Calculated properties

PET-OMat-S (machine-learned potential) gives Ta3Nb4N7 (#107) a cell volume per atom of 11.0 A^3/atom.